Calculated properties

DFT (PBEsol) run on Nb2Ti2SrO6 (P4/mmm, No. 123), neutral vacant Nb site, 33-atom cell, from the pure elements finished: defect formation enthalpy ΔH_f = 2.22 eV
HSE06 hybrid DFT run on GaAgBr2I2 (P1, No. 1), neutral He interstitial, 30-atom cell, from the pure elements (remark: doubtful: it includes the strain energy of another functional's geometry) finished: defect formation enthalpy ΔH_f = 0.20 eV
HSE06 hybrid DFT run on Ti2Ir2Sn (P4/mbm), neutral Ti vacancy, 30-atom cell, from the pure elements (remark: doubtful: it includes the strain energy of another functional's geometry) finished: defect formation enthalpy ΔH_f = 4.60 eV
HSE06 hybrid DFT run on GaTiF5 (C2/c, No. 15), neutral Ga on the Ti site, 28-atom cell, from the pure elements (remark: doubtful: it includes the strain energy of another functional's geometry) finished: defect formation enthalpy ΔH_f = 4.20 eV
r2SCAN meta-GGA run on Bi2Hf4AsP (P-3m1, No. 164), neutral vacant Hf site (next to 3 P), 32-atom cell, from the pure elements finished: defect formation enthalpy ΔH_f = 2.44 eV
r2SCAN meta-GGA run on In5GaP2As4 (P3m1), neutral As vacancy (site 2 of 4), 48-atom cell, from the pure elements finished: defect formation enthalpy ΔH_f = 2.72 eV
HSE06 hybrid DFT run on AlInMg (I4mm, No. 107), neutral In on the Mg site, 27-atom cell, from the pure elements (remark: doubtful: it includes the strain energy of another functional's geometry) finished: defect formation enthalpy ΔH_f = 0.29 eV
optPBE-vdW run on Zn5Cd2MgO8 (Pm, No. 6), neutral vacant Cd site (site 1 of 2), 32-atom cell, from the pure elements (remark: doubtful: it includes the strain energy of another functional's geometry) finished: defect formation enthalpy ΔH_f = 4.16 eV
HSE06 hybrid DFT run on high-pressure Ama2 LiBH4, neutral Cu interstitial, 48-atom cell, from the pure elements (remark: doubtful: it includes the strain energy of another functional's geometry) finished: defect formation enthalpy ΔH_f = 2.77 eV
r2SCAN meta-GGA run on Fe2VNb (P4/mmm, No. 123), neutral vacant Nb site, 32-atom cell, from the pure elements (remark: doubtful) finished: defect formation enthalpy ΔH_f = 2.97 eV
DFT (PBEsol) run on HgSn3Pb2Te6 (P-1, No. 2), neutral Sn on the Te site (next to 2 Hg, 1 Pb and 3 Sn), 36-atom cell, from the pure elements finished: defect formation enthalpy ΔH_f = 0.70 eV
WC run on InAlScYN4 (P2/m, No. 10), neutral Y on the Sc site, 32-atom cell, from the pure elements (remark: doubtful: it includes the strain energy of another functional's geometry) finished: defect formation enthalpy ΔH_f = 0.77 eV